Relaxed structures from a DFT study of Ga on Si's site at the Si core of the basal 90° Shockley partial in SiC (P63mc)

They can include metastable forms and reference structures, such as a clean host or a free molecule. Learned potentials proposed many of the starting structures, and made any amorphous part.

The defect in the dipole's cell (C448GaSi447, charge -1), relaxed in r2SCAN:
896
Lattice="19.5304 -20.1947 -1.4829 17.7455 20.1947 1.5496 0 0 12.3107" pbc="T T T"
C 7.011 -2.979 -0.085
Si 5.333 -2.254 -0.104
C 19.105 -17.97 -0.036
Si 20.902 -17.346 -0.036
C 20.985 -15.451 -0.012
C 15.692 -15.423 -0.015
Si 17.463 -14.802 -0.009
Si 22.777 -14.827 -0.005
C 17.501 -12.907 0.013
C 22.815 -12.922 0.022
Si 15.737 -12.276 0.014
Si 21.042 -12.286 0.02
Si 26.389 -12.313 0.046
C 10.429 -10.414 0.023
C 15.737 -10.395 0.033
C 21.052 -10.392 0.04
Si 13.963 -9.779 0.033
Si 19.272 -9.76 0.041
Si 24.619 -9.747 0.049
C 8.648 -7.951 0.005
Si 10.42 -7.357 0.037
C 31.812 -5.316 0.028
Si 6.935 -4.853 -0.033
Si 28.177 -4.568 0.038
C 33.736 -2.81 -0.007
C 28.166 -2.6 0.002
Si 31.964 -2.146 -0.019
C 26.399 -10.397 0.052
C 13.941 -7.899 0.051
C 19.249 -7.864 0.06
C 24.615 -7.832 0.064
C 29.973 -7.824 0.052
Si 15.696 -7.258 0.06
Si 21.022 -7.23 0.066
Si 26.399 -7.174 0.066
C 10.412 -5.508 0.062
C 15.644 -5.375 0.085
C 20.967 -5.34 0.087
C 26.382 -5.258 0.079
Si 12.139 -4.819 0.085
Si 17.392 -4.727 0.091
Si 22.738 -4.691 0.094
C 12.083 -2.934 0.133
C 17.276 -2.835 0.115
C 22.619 -2.8 0.122
Si 15.481 -2.219 0.125
Si 20.795 -2.185 0.118
Si 26.206 -2.069 0.119
C 20.573 -0.303 0.136
Si 18.771 0.322 0.128
Si 10.32 -2.408 0.156
C 15.253 -0.333 0.152
C 25.792 -0.264 0.207
Si 13.427 0.279 0.198
Si 24.049 0.359 0.177
C 9.897 -0.574 0.452
C 8.309 -0.558 1.1
C 29.62 -0.189 1.317
C 4.438 -2.875 1.446
Si 7.89 -2.392 1.441
Si 2.713 -2.214 1.449
C 2.933 -0.318 1.41
Si 4.76 0.293 1.364
Si 31.402 0.387 1.431
C 4.939 2.184 1.428
Si 6.778 2.768 1.437
Si 18.245 -17.333 1.506
C 23.658 -15.471 1.53
C 18.33 -15.441 1.526
Si 14.835 -14.774 1.528
Si 20.111 -14.812 1.531
C 14.861 -12.891 1.55
Si 7.767 -7.351 1.537
C 7.779 -5.495 1.52
C 30.997 -2.756 1.532
Si 34.669 -2.184 1.525
Si 29.197 -2.039 1.508
C 34.883 -0.291 1.489
Si 36.684 0.333 1.499
C 31.59 2.277 1.499
Si 33.359 2.882 1.512
Si 28.159 3.025 1.531
C 6.821 4.676 1.493
C 28.19 4.882 1.541
Si 29.951 5.455 1.54
Si 10.429 10.441 1.544
C 15.8 12.31 1.53
C 21.099 12.284 1.533
Si 17.584 12.932 1.527
Si 22.871 12.886 1.534
Si 12.241 12.978 1.529
C 17.645 14.825 1.505
C 22.908 14.764 1.51
Si 14.097 15.488 1.503
Si 19.435 15.452 1.5
C 19.555 17.349 1.468
Si 17.811 17.996 1.469
C 20.152 -12.913 1.555
C 25.489 -12.946 1.577
Si 13.093 -12.271 1.551
Si 18.383 -12.283 1.555
Si 23.713 -12.294 1.567
C 13.089 -10.403 1.568
C 18.389 -10.394 1.575
C 23.725 -10.39 1.583
Si 11.313 -9.807 1.566
Si 16.613 -9.764 1.576
Si 21.942 -9.754 1.583
Si 27.291 -9.745 1.594
C 11.302 -7.944 1.577
C 16.588 -7.875 1.596
C 21.927 -7.852 1.602
C 27.296 -7.819 1.601
Si 13.053 -7.298 1.592
Si 18.352 -7.242 1.602
Si 23.706 -7.208 1.607
Si 29.078 -7.166 1.59
C 13.018 -5.424 1.619
C 18.294 -5.355 1.625
C 23.664 -5.313 1.627
C 29.091 -5.235 1.578
Si 9.542 -4.918 1.602
Si 14.752 -4.752 1.629
Si 20.054 -4.712 1.631
Si 30.921 -4.654 1.564
Si 25.444 -4.641 1.631
C 10.51 2.085 1.648
C 15.937 2.202 1.649
C 21.249 2.229 1.643
C 26.432 2.472 1.623
Si 12.304 2.77 1.647
Si 17.703 2.836 1.639
Si 22.996 2.868 1.642
C 12.237 4.673 1.604
C 17.614 4.726 1.61
C 22.922 4.759 1.608
Si 8.627 5.288 1.561
Si 14.021 5.332 1.603
Si 19.381 5.363 1.606
Si 24.667 5.429 1.594
C 8.637 7.22 1.555
C 13.992 7.24 1.578
C 19.339 7.258 1.582
C 24.642 7.303 1.576
C 29.959 7.327 1.559
Si 12.204 7.866 1.569
Si 17.56 7.879 1.578
Si 22.87 7.892 1.578
Si 28.181 7.92 1.562
C 12.206 9.779 1.551
C 17.55 9.771 1.556
C 22.856 9.767 1.561
Si 15.776 10.408 1.551
Si 21.089 10.396 1.555
Si 26.397 10.379 1.565
C 9.557 -3.087 1.666
C 14.65 -2.859 1.661
C 19.933 -2.821 1.654
C 25.348 -2.75 1.667
Si 12.867 -2.26 1.681
Si 18.127 -2.201 1.655
Si 23.492 -2.152 1.666
C 17.917 -0.316 1.669
C 23.22 -0.279 1.715
Si 16.107 0.309 1.682
Si 21.426 0.337 1.679
C 12.576 -0.377 1.764
Si 10.705 0.186 1.892
Ga 26.642 0.511 1.871
Si 7.492 0.207 2.747
C 5.62 -0.36 2.874
Si 28.836 0.549 2.857
C 19.106 -17.97 3.042
Si 20.902 -17.346 3.042
Si 6.934 -4.853 3.044
C 7.011 -2.979 2.993
Si 5.333 -2.254 2.973
C 32.242 -0.262 2.981
Si 2.073 0.321 2.958
Si 34.035 0.35 3.022
C 7.686 2.105 2.967
C 2.243 2.213 2.981
C 34.209 2.24 3.048
C 29.024 2.409 3.048
Si 4.056 2.826 2.975
Si 30.769 2.948 3.047
Si 5.931 5.333 3.034
C 14.976 14.841 3.045
C 20.289 14.808 3.044
Si 22.07 15.422 3.04
Si 16.778 15.466 3.04
C 16.896 17.363 3.014
C 20.985 -15.451 3.066
C 15.693 -15.423 3.064
Si 17.464 -14.801 3.069
Si 22.777 -14.827 3.073
C 17.501 -12.907 3.091
C 22.815 -12.922 3.1
Si 15.737 -12.276 3.092
Si 21.042 -12.287 3.098
Si 26.389 -12.313 3.123
C 10.429 -10.415 3.101
C 15.737 -10.395 3.111
C 21.052 -10.392 3.117
C 26.399 -10.397 3.129
Si 13.963 -9.779 3.111
Si 19.272 -9.76 3.118
Si 24.619 -9.747 3.127
C 8.648 -7.951 3.082
C 13.941 -7.899 3.129
C 19.249 -7.864 3.138
C 24.615 -7.833 3.142
C 29.973 -7.825 3.129
Si 10.42 -7.357 3.115
Si 15.696 -7.258 3.138
Si 21.022 -7.23 3.144
Si 26.399 -7.175 3.144
C 10.412 -5.508 3.139
C 31.813 -5.317 3.105
Si 28.178 -4.567 3.117
C 33.737 -2.811 3.07
C 28.168 -2.603 3.087
Si 31.966 -2.147 3.056
Si 9.545 2.693 3.139
C 9.528 4.627 3.118
C 14.935 4.71 3.148
C 20.276 4.737 3.149
C 25.542 4.842 3.14
C 30.82 4.824 3.073
Si 11.321 5.298 3.133
Si 16.711 5.353 3.144
Si 22.034 5.378 3.142
Si 27.3 5.465 3.089
C 11.311 7.221 3.11
C 16.671 7.252 3.12
C 21.996 7.267 3.12
C 27.295 7.33 3.1
Si 9.531 7.867 3.095
Si 14.885 7.873 3.114
Si 20.221 7.882 3.117
Si 25.52 7.91 3.112
C 9.537 9.789 3.083
C 14.882 9.773 3.093
C 20.207 9.767 3.097
C 25.511 9.774 3.105
Si 13.105 10.418 3.087
Si 18.438 10.403 3.092
Si 23.738 10.385 3.098
C 13.127 12.329 3.07
C 18.457 12.299 3.069
C 23.739 12.259 3.078
Si 14.919 12.946 3.065
Si 20.234 12.918 3.067
C 15.643 -5.375 3.163
C 20.967 -5.34 3.165
C 26.382 -5.259 3.159
Si 12.139 -4.819 3.162
Si 17.392 -4.727 3.168
Si 22.738 -4.691 3.172
C 12.083 -2.934 3.21
C 17.276 -2.835 3.192
C 22.619 -2.8 3.201
Si 10.32 -2.408 3.234
Si 15.481 -2.219 3.202
Si 20.795 -2.186 3.196
Si 26.205 -2.072 3.223
C 15.253 -0.333 3.229
C 20.573 -0.303 3.213
Si 18.771 0.322 3.205
C 13.245 2.171 3.199
C 18.604 2.215 3.182
C 23.869 2.256 3.188
Si 15.02 2.818 3.183
Si 20.36 2.849 3.177
Si 25.578 2.968 3.155
Si 13.427 0.279 3.275
Si 24.06 0.357 3.275
C 9.896 -0.574 3.53
C 25.788 -0.28 3.453
C 8.309 -0.558 4.178
C 29.656 -0.198 4.408
Si 4.759 0.293 4.441
C 4.438 -2.875 4.524
Si 7.89 -2.392 4.519
Si 2.713 -2.214 4.527
C 2.932 -0.318 4.488
Si 31.422 0.385 4.513
C 4.939 2.184 4.506
Si 6.778 2.768 4.515
C 19.555 17.349 4.546
Si 17.811 17.996 4.547
C 18.009 19.892 4.52
Si 18.246 -17.333 4.584
C 23.658 -15.472 4.608
C 18.331 -15.441 4.605
Si 14.833 -14.778 4.605
Si 20.111 -14.812 4.609
C 14.858 -12.893 4.627
C 20.152 -12.913 4.632
Si 13.091 -12.273 4.628
Si 18.383 -12.283 4.633
Si 23.713 -12.295 4.644
C 13.088 -10.405 4.646
Si 11.313 -9.807 4.643
Si 7.767 -7.351 4.615
C 7.779 -5.494 4.598
Si 30.924 -4.658 4.642
C 31.004 -2.761 4.61
Si 34.669 -2.184 4.603
Si 29.21 -2.046 4.582
C 34.883 -0.291 4.567
Si 36.684 0.333 4.577
C 31.594 2.277 4.579
Si 33.362 2.882 4.59
Si 28.167 3.017 4.597
C 6.821 4.676 4.571
C 28.179 4.87 4.619
Si 8.627 5.288 4.638
Si 29.948 5.449 4.615
C 8.637 7.22 4.633
C 29.955 7.322 4.636
Si 12.204 7.866 4.647
Si 28.179 7.92 4.64
C 12.207 9.778 4.628
C 17.55 9.771 4.634
C 22.855 9.767 4.639
Si 10.429 10.441 4.621
Si 15.776 10.408 4.628
Si 21.089 10.396 4.633
Si 26.397 10.379 4.642
C 15.8 12.31 4.607
C 21.099 12.284 4.611
Si 17.584 12.932 4.604
Si 22.871 12.886 4.612
Si 12.241 12.977 4.606
C 17.645 14.825 4.583
C 22.908 14.764 4.588
Si 14.098 15.487 4.58
Si 19.435 15.452 4.577
C 25.489 -12.946 4.654
C 18.389 -10.394 4.653
C 23.725 -10.391 4.661
Si 16.613 -9.765 4.654
Si 21.942 -9.755 4.661
Si 27.291 -9.746 4.672
C 11.302 -7.944 4.654
C 16.588 -7.875 4.674
C 21.926 -7.854 4.679
C 27.296 -7.821 4.679
Si 13.053 -7.298 4.67
Si 18.352 -7.242 4.68
Si 23.705 -7.211 4.684
Si 29.079 -7.168 4.668
C 13.018 -5.424 4.697
C 18.293 -5.355 4.703
C 23.661 -5.318 4.705
C 29.093 -5.237 4.656
Si 9.542 -4.918 4.679
Si 14.752 -4.752 4.707
Si 20.053 -4.713 4.708
Si 25.442 -4.653 4.714
C 9.557 -3.087 4.744
C 14.65 -2.859 4.739
C 19.931 -2.821 4.731
Si 18.125 -2.201 4.732
Si 23.488 -2.154 4.746
C 17.916 -0.316 4.745
C 10.51 2.085 4.726
C 15.937 2.202 4.727
C 21.247 2.23 4.722
C 26.433 2.382 4.705
Si 12.304 2.77 4.725
Si 17.702 2.836 4.716
Si 22.992 2.872 4.715
C 12.237 4.673 4.681
C 17.614 4.726 4.688
C 22.92 4.761 4.686
Si 14.021 5.332 4.68
Si 19.381 5.364 4.683
Si 24.664 5.432 4.671
C 13.992 7.24 4.656
C 19.339 7.258 4.66
C 24.641 7.305 4.656
Si 17.559 7.879 4.655
Si 22.869 7.893 4.656
C 25.342 -2.772 4.759
Si 12.867 -2.26 4.759
C 12.576 -0.377 4.841
C 23.2 -0.278 4.8
Si 16.106 0.309 4.759
Si 21.415 0.337 4.76
Si 26.62 0.526 4.934
Si 10.705 0.186 4.969
Si 7.492 0.207 5.824
Si 28.832 0.543 5.886
C 5.62 -0.36 5.952
Si 2.074 0.321 6.035
C 7.686 2.105 6.045
C 19.106 -17.97 6.121
Si 20.902 -17.346 6.12
C 20.986 -15.451 6.144
C 15.691 -15.424 6.141
Si 17.463 -14.802 6.146
Si 6.934 -4.853 6.122
C 7.011 -2.979 6.07
C 33.739 -2.812 6.149
Si 5.333 -2.254 6.051
Si 31.969 -2.148 6.134
C 32.25 -0.263 6.065
Si 34.04 0.349 6.104
C 2.243 2.213 6.059
C 34.21 2.24 6.127
C 29.009 2.394 6.121
Si 4.056 2.826 6.053
Si 30.766 2.941 6.123
Si 5.931 5.333 6.111
C 13.127 12.329 6.147
C 18.457 12.3 6.147
Si 14.919 12.946 6.143
Si 20.234 12.918 6.145
C 14.976 14.841 6.123
C 20.289 14.808 6.121
Si 22.07 15.422 6.118
Si 16.778 15.466 6.118
C 16.897 17.363 6.091
Si 22.777 -14.827 6.151
C 17.5 -12.908 6.168
C 22.815 -12.922 6.177
Si 15.736 -12.277 6.169
Si 21.042 -12.287 6.176
Si 26.389 -12.314 6.201
C 10.429 -10.415 6.179
C 15.736 -10.396 6.188
C 21.052 -10.392 6.195
C 26.399 -10.398 6.207
Si 13.963 -9.78 6.188
Si 19.272 -9.76 6.196
Si 24.619 -9.748 6.204
C 8.648 -7.951 6.16
C 13.941 -7.9 6.207
C 19.249 -7.864 6.216
C 24.615 -7.833 6.22
C 29.973 -7.825 6.208
Si 10.42 -7.357 6.193
Si 15.696 -7.259 6.216
Si 21.021 -7.231 6.221
Si 26.4 -7.179 6.223
C 10.412 -5.507 6.217
C 15.643 -5.375 6.241
C 20.965 -5.341 6.243
C 26.385 -5.265 6.238
C 31.814 -5.317 6.184
Si 12.139 -4.819 6.24
Si 17.391 -4.727 6.246
Si 22.736 -4.693 6.249
Si 28.179 -4.573 6.193
C 28.17 -2.604 6.16
Si 9.545 2.693 6.216
Si 25.575 2.962 6.24
C 9.528 4.627 6.196
C 14.935 4.71 6.226
C 20.274 4.738 6.227
C 25.546 4.83 6.21
C 30.814 4.817 6.15
Si 11.321 5.297 6.21
Si 16.71 5.353 6.221
Si 22.032 5.379 6.22
Si 27.3 5.464 6.166
C 11.311 7.22 6.188
C 16.671 7.252 6.197
C 21.994 7.268 6.198
C 27.294 7.327 6.177
Si 9.531 7.867 6.172
Si 14.885 7.873 6.192
Si 20.22 7.882 6.195
Si 25.519 7.912 6.189
C 9.537 9.788 6.161
C 14.882 9.773 6.171
C 20.207 9.767 6.175
C 25.511 9.774 6.183
Si 13.105 10.418 6.164
Si 18.438 10.403 6.169
Si 23.738 10.385 6.175
C 23.739 12.259 6.156
C 12.083 -2.933 6.288
C 17.275 -2.835 6.269
C 22.614 -2.802 6.279
Si 10.32 -2.407 6.312
Si 15.481 -2.218 6.28
Si 20.791 -2.187 6.273
Si 26.218 -2.074 6.285
C 15.252 -0.333 6.307
C 20.564 -0.304 6.293
Si 18.766 0.322 6.284
Si 24.048 0.366 6.343
C 13.244 2.171 6.277
C 18.603 2.215 6.26
C 23.867 2.259 6.264
Si 15.02 2.818 6.261
Si 20.358 2.85 6.254
Si 13.427 0.279 6.353
C 25.845 -0.219 6.455
C 9.896 -0.573 6.607
C 8.309 -0.558 7.255
C 29.623 -0.194 7.468
Si 4.76 0.293 7.519
C 4.438 -2.876 7.602
Si 7.89 -2.392 7.596
Si 2.713 -2.214 7.605
C 2.933 -0.318 7.566
C 34.886 -0.291 7.647
Si 31.411 0.385 7.585
C 4.939 2.184 7.584
Si 6.778 2.768 7.593
C 6.821 4.676 7.649
C 19.556 17.349 7.624
Si 17.811 17.996 7.625
C 18.009 19.892 7.598
Si 18.245 -17.333 7.662
C 23.658 -15.472 7.686
C 18.33 -15.441 7.682
Si 14.832 -14.778 7.683
Si 20.11 -14.813 7.686
C 14.858 -12.894 7.705
C 20.152 -12.914 7.71
C 25.489 -12.946 7.732
Si 13.091 -12.273 7.706
Si 18.383 -12.283 7.711
Si 23.713 -12.295 7.722
C 13.088 -10.405 7.723
C 18.388 -10.394 7.73
C 23.725 -10.391 7.739
Si 11.313 -9.807 7.721
Si 16.613 -9.765 7.731
Si 21.942 -9.755 7.738
Si 27.292 -9.747 7.75
C 11.302 -7.944 7.732
Si 7.767 -7.351 7.693
Si 13.053 -7.298 7.748
Si 29.079 -7.169 7.746
C 7.779 -5.494 7.676
C 29.093 -5.237 7.734
Si 30.924 -4.658 7.719
C 31.001 -2.758 7.687
Si 34.67 -2.184 7.681
Si 29.206 -2.048 7.659
Si 36.685 0.333 7.656
C 31.588 2.275 7.655
Si 33.36 2.881 7.667
Si 28.166 3.017 7.679
C 28.179 4.869 7.696
Si 8.627 5.288 7.716
Si 24.665 5.427 7.747
Si 29.947 5.449 7.694
C 8.637 7.219 7.71
C 13.992 7.24 7.734
C 19.338 7.258 7.737
C 24.642 7.301 7.731
C 29.954 7.32 7.714
Si 12.205 7.865 7.725
Si 17.559 7.879 7.733
Si 22.869 7.892 7.733
Si 28.179 7.919 7.717
C 12.207 9.778 7.706
C 17.55 9.771 7.712
C 22.856 9.766 7.717
Si 10.43 10.44 7.699
Si 15.776 10.408 7.706
Si 21.089 10.396 7.71
Si 26.398 10.38 7.72
C 15.8 12.31 7.685
C 21.099 12.283 7.688
Si 17.584 12.932 7.682
Si 22.871 12.886 7.689
Si 12.241 12.976 7.684
C 17.645 14.825 7.66
C 22.908 14.764 7.666
Si 14.099 15.486 7.658
Si 19.435 15.452 7.655
C 16.587 -7.875 7.752
C 21.927 -7.852 7.757
C 27.297 -7.823 7.757
Si 18.351 -7.243 7.758
Si 23.706 -7.209 7.762
C 13.018 -5.424 7.775
C 18.293 -5.356 7.78
C 23.663 -5.313 7.782
Si 9.542 -4.918 7.757
Si 14.752 -4.752 7.784
Si 20.052 -4.713 7.786
Si 25.445 -4.646 7.785
C 9.557 -3.087 7.822
C 14.65 -2.859 7.817
C 19.929 -2.822 7.809
C 25.347 -2.751 7.821
Si 12.867 -2.26 7.837
Si 18.124 -2.201 7.81
Si 23.483 -2.157 7.82
C 17.912 -0.316 7.824
Si 16.104 0.309 7.837
Si 21.414 0.336 7.832
C 10.51 2.085 7.804
C 15.936 2.202 7.805
C 21.247 2.229 7.798
C 26.43 2.389 7.788
Si 12.304 2.769 7.803
Si 17.701 2.837 7.794
Si 22.989 2.874 7.795
C 12.237 4.672 7.759
C 17.614 4.726 7.765
C 22.92 4.761 7.762
Si 14.021 5.332 7.758
Si 19.38 5.364 7.761
C 12.576 -0.377 7.919
C 23.21 -0.281 7.867
Si 10.705 0.186 8.047
Si 26.618 0.541 8.027
Si 7.492 0.207 8.902
C 5.62 -0.36 9.03
Si 28.828 0.548 8.971
C 7.011 -2.979 9.148
Si 5.333 -2.254 9.129
C 32.238 -0.262 9.138
Si 2.074 0.321 9.114
C 7.686 2.105 9.122
C 2.243 2.213 9.136
Si 4.056 2.826 9.131
C 19.105 -17.97 9.198
Si 20.902 -17.346 9.197
C 20.985 -15.452 9.221
C 15.691 -15.424 9.218
Si 17.462 -14.802 9.224
Si 22.777 -14.827 9.228
C 17.5 -12.908 9.246
Si 15.736 -12.277 9.247
C 8.648 -7.951 9.238
Si 6.934 -4.853 9.2
C 33.737 -2.811 9.226
C 28.168 -2.602 9.236
Si 31.966 -2.148 9.213
Si 34.035 0.349 9.18
C 34.207 2.24 9.204
C 29.009 2.396 9.199
Si 30.765 2.942 9.202
C 30.813 4.817 9.228
Si 5.931 5.333 9.189
Si 27.3 5.463 9.246
Si 9.531 7.866 9.25
C 9.538 9.788 9.239
C 14.882 9.773 9.248
Si 13.105 10.418 9.242
Si 18.438 10.403 9.247
C 13.127 12.329 9.226
C 18.457 12.3 9.225
C 23.739 12.259 9.234
Si 14.919 12.946 9.221
Si 20.234 12.918 9.223
C 14.976 14.841 9.201
C 20.289 14.808 9.199
Si 22.07 15.422 9.195
Si 16.778 15.466 9.195
C 16.897 17.363 9.17
C 22.815 -12.922 9.255
Si 21.042 -12.287 9.253
Si 26.389 -12.314 9.279
C 10.429 -10.415 9.256
C 15.736 -10.396 9.266
C 21.052 -10.392 9.273
C 26.399 -10.398 9.285
Si 13.963 -9.779 9.266
Si 19.272 -9.76 9.274
Si 24.619 -9.747 9.282
C 13.941 -7.9 9.284
C 19.249 -7.864 9.293
C 24.615 -7.833 9.297
C 29.973 -7.825 9.285
Si 10.42 -7.357 9.27
Si 15.696 -7.258 9.293
Si 21.022 -7.231 9.299
Si 26.4 -7.178 9.298
C 10.412 -5.508 9.294
C 15.643 -5.375 9.319
C 20.966 -5.341 9.32
C 26.384 -5.262 9.311
C 31.813 -5.316 9.261
Si 12.139 -4.819 9.318
Si 17.392 -4.727 9.324
Si 22.736 -4.693 9.327
Si 28.178 -4.572 9.27
C 17.275 -2.835 9.348
Si 20.791 -2.186 9.35
C 18.603 2.215 9.337
C 23.864 2.26 9.34
Si 9.545 2.693 9.294
Si 15.02 2.818 9.339
Si 20.358 2.85 9.333
Si 25.57 2.967 9.326
C 9.528 4.627 9.273
C 14.935 4.71 9.304
C 20.274 4.738 9.304
C 25.544 4.833 9.287
Si 11.321 5.297 9.288
Si 16.71 5.353 9.299
Si 22.032 5.379 9.298
C 11.311 7.22 9.266
C 16.671 7.252 9.275
C 21.995 7.268 9.275
C 27.294 7.327 9.255
Si 14.885 7.873 9.27
Si 20.22 7.882 9.273
Si 25.519 7.912 9.265
C 20.207 9.767 9.253
C 25.511 9.774 9.259
Si 23.738 10.385 9.253
C 12.083 -2.934 9.366
C 22.614 -2.802 9.354
Si 10.32 -2.408 9.389
Si 15.481 -2.218 9.358
Si 26.216 -2.074 9.361
C 15.252 -0.333 9.386
C 20.566 -0.304 9.366
Si 13.427 0.279 9.431
Si 18.766 0.322 9.359
Si 24.04 0.366 9.419
C 13.244 2.171 9.354
C 25.831 -0.221 9.51
C 9.896 -0.573 9.685
C 8.309 -0.558 10.333
C 29.619 -0.192 10.548
C 2.933 -0.318 10.643
Si 4.76 0.293 10.597
Si 18.245 -17.333 10.739
C 4.438 -2.876 10.68
Si 7.89 -2.392 10.674
Si 2.714 -2.214 10.683
Si 29.203 -2.046 10.739
C 34.882 -0.291 10.723
Si 36.684 0.333 10.733
Si 31.406 0.386 10.664
C 4.939 2.184 10.661
C 31.587 2.276 10.733
Si 6.779 2.768 10.67
Si 33.358 2.881 10.745
C 6.821 4.676 10.726
C 17.645 14.825 10.738
C 22.908 14.764 10.743
Si 14.098 15.487 10.736
Si 19.435 15.452 10.733
C 19.556 17.349 10.701
Si 17.811 17.996 10.703
C 18.01 19.892 10.677
C 23.658 -15.472 10.763
C 18.33 -15.441 10.759
Si 14.832 -14.778 10.761
Si 20.111 -14.812 10.764
C 14.859 -12.893 10.782
C 20.152 -12.913 10.787
C 25.489 -12.946 10.81
Si 13.092 -12.271 10.784
Si 18.383 -12.283 10.788
Si 23.713 -12.295 10.8
C 13.089 -10.404 10.8
C 18.389 -10.394 10.808
C 23.725 -10.39 10.816
Si 11.313 -9.807 10.798
Si 16.613 -9.765 10.809
Si 21.942 -9.755 10.816
Si 27.291 -9.745 10.827
C 11.302 -7.944 10.809
C 16.588 -7.875 10.829
C 21.926 -7.853 10.834
C 27.296 -7.82 10.834
Si 7.767 -7.351 10.77
Si 13.053 -7.298 10.825
Si 18.352 -7.242 10.835
Si 23.705 -7.21 10.839
Si 29.079 -7.167 10.823
C 7.779 -5.495 10.753
C 29.092 -5.235 10.811
Si 9.542 -4.918 10.835
Si 30.922 -4.656 10.797
C 30.999 -2.757 10.764
Si 34.669 -2.184 10.759
Si 28.162 3.016 10.761
C 12.237 4.673 10.837
C 17.614 4.726 10.843
C 22.92 4.761 10.839
C 28.178 4.869 10.774
Si 8.627 5.288 10.794
Si 14.021 5.332 10.836
Si 19.381 5.364 10.839
Si 24.663 5.434 10.824
Si 29.947 5.448 10.773
C 8.637 7.219 10.788
C 13.992 7.24 10.811
C 19.339 7.258 10.815
C 24.641 7.306 10.806
C 29.955 7.321 10.792
Si 12.205 7.865 10.803
Si 17.559 7.879 10.811
Si 22.869 7.894 10.81
Si 28.179 7.92 10.795
C 12.207 9.778 10.784
C 17.55 9.771 10.789
C 22.855 9.768 10.794
Si 10.43 10.44 10.777
Si 15.776 10.408 10.784
Si 21.089 10.396 10.788
Si 26.397 10.379 10.798
C 15.8 12.31 10.763
C 21.099 12.284 10.766
Si 17.584 12.932 10.76
Si 22.871 12.886 10.767
Si 12.241 12.977 10.762
C 13.018 -5.424 10.852
C 18.294 -5.355 10.858
C 23.661 -5.316 10.859
Si 14.752 -4.752 10.862
Si 20.054 -4.713 10.864
Si 25.442 -4.649 10.858
C 9.557 -3.087 10.899
C 14.65 -2.859 10.895
C 19.932 -2.821 10.887
C 25.343 -2.764 10.888
Si 12.867 -2.26 10.914
Si 18.126 -2.201 10.888
Si 23.485 -2.155 10.896
C 17.917 -0.316 10.902
C 23.198 -0.28 10.938
Si 16.106 0.309 10.915
Si 21.413 0.337 10.907
C 10.51 2.085 10.881
C 15.937 2.202 10.882
C 21.247 2.23 10.875
C 26.427 2.388 10.863
Si 12.304 2.77 10.88
Si 17.702 2.836 10.872
Si 22.991 2.873 10.877
C 12.576 -0.377 10.997
Si 10.705 0.186 11.125
Si 26.606 0.533 11.097
Si 7.493 0.207 11.98
C 5.621 -0.36 12.107
Si 28.812 0.548 12.055
C 32.239 -0.26 12.215
Si 2.074 0.321 12.191
C 7.686 2.105 12.2
C 2.243 2.213 12.214
Si 4.056 2.826 12.208
C 16.896 17.364 12.247
Si 34.034 0.349 12.257
C 34.208 2.24 12.281
C 29.007 2.396 12.278
Si 30.762 2.941 12.28
C 30.814 4.818 12.306
Si 5.931 5.333 12.267
Si 27.301 5.466 12.326
C 11.311 7.221 12.343
C 27.296 7.33 12.332
Si 9.531 7.867 12.328
Si 14.885 7.873 12.347
Si 25.52 7.911 12.344
C 9.537 9.789 12.316
C 14.882 9.773 12.326
C 20.207 9.767 12.33
C 25.511 9.774 12.338
Si 13.105 10.418 12.32
Si 18.438 10.403 12.325
Si 23.738 10.385 12.331
C 13.127 12.329 12.303
C 18.457 12.299 12.303
C 23.739 12.259 12.311
Si 14.919 12.946 12.299
Si 20.234 12.918 12.301
C 14.976 14.842 12.279
C 20.289 14.808 12.277
Si 22.07 15.422 12.273
Si 16.778 15.466 12.273
C 13.245 2.171 12.432
C 18.604 2.215 12.415
C 23.868 2.258 12.416
Si 9.545 2.693 12.372
Si 15.02 2.818 12.416
Si 20.36 2.849 12.411
Si 25.576 2.977 12.409
C 9.528 4.627 12.351
C 14.935 4.71 12.381
C 20.276 4.737 12.382
C 25.541 4.846 12.357
Si 11.321 5.297 12.366
Si 16.711 5.353 12.377
Si 22.034 5.378 12.377
C 16.671 7.252 12.353
C 21.996 7.267 12.353
Si 20.221 7.882 12.351
C 18.009 19.892 13.753
